Simulation summary

PtCa3O6 (R-3, No. 148) was studied in DFT-r2SCAN, where its mean Bader basin volume (Ca) equals 12.0 Å³, its mean Bader basin volume (Pt) equals 11.3 Å³ and its mean Bader basin volume (O) equals 15.2 Å³.
Within DFT-r2SCAN, Cu2PdSc6 (Immm, No. 71) is found to have a mean Bader basin volume (Sc) of 15.3 Å³, a mean Bader basin volume (Pd) of 36.9 Å³ and a mean Bader basin volume (Cu) of 24.9 Å³.
SrAgRb2I5 (Cmc21, No. 36) was studied in r²SCAN+rVV10, where its mean Bader basin volume (Rb) equals 29.4 Å³, its mean Bader basin volume (Ag) equals 25.1 Å³, its mean Bader basin volume (Sr) equals 20.4 Å³ and its mean Bader basin volume (I) equals 53.0 Å³.
Zr3Mg (I4/mmm, No. 139) was studied in DFT-r2SCAN, where its mean Bader basin volume (Mg) equals 6.7 Å³ and its mean Bader basin volume (Zr) equals 27.7 Å³.